{"formula": "amorphous Ga-Zn oxide (Ga:Zn = 2:1)", "case": "O atom (bonded to 3 Ga; 2.71 Å from the defect) at an O vacancy holding one H (charge +1; as H on metal; the missing O was bonded to 2 Ga and 1 Zn; nearest metals Ga at 2.1 Å, Zn at 2.4 Å, Ga at 2.5 Å, Ga at 2.6 Å and Zn at 3.2 Å)", "xc": "HSE06 on r²SCAN geometries", "remark": "such values missed their lab check; a learned potential made the glass", "¹⁷O QCC (C_Q) [MHz]": 5.53}
{"formula": "atomic N on the Al-terminated γ-TiAl(110) surface", "case": "indices of the four-atom cell, the most weakly bound atom of an adsorbed layer of 4.4 N atoms/nm² (3 per cell), with the others left on the surface, most stable site", "xc": "rev-vdW-DF2", "Δr_max of the host atoms (due to all N in the cell) [Å]": 0.52, "E_strain of the host lattice (whole cell, due to all N atoms) [eV]": 1.05}
{"formula": "amorphous ternary oxide containing gallium and zinc in a mole ratio of 1 to 5", "case": "Zn atom (bonded to 3 O; to 4 O without the defect; 2.27 Å from the defect) at an O vacancy (charge +2; the missing O was bonded to 4 Zn; nearest metals Zn at 2.3 Å, Zn at 2.4 Å, Zn at 2.6 Å, Zn at 3.3 Å and Zn at 3.4 Å)", "xc": "LAK on r²SCAN geometries", "remark": "such values missed their lab check; a learned potential made the glass", "zinc-67 quadrupolar coupling C_Q [MHz]": 55.2}
{"formula": "zinc-blende ZnS", "sg": "F-43m", "case": "point defect Al_Zn", "xc": "HSE06 + a hydrogenic model with r²SCAN's band mass", "remark": "the host's gap may be too narrow; this method missed its lab check", "(+/0) donor level above the valence band [eV]": 3.34, "(+/0) donor level below the conduction band [eV]": 0.04, "experimental value": "ZnS (zinc blende, F-43m): defect level below the conduction band 0.18 eV (single crystal, for Al, donor, heavily doped, carrier density vs temperature)"}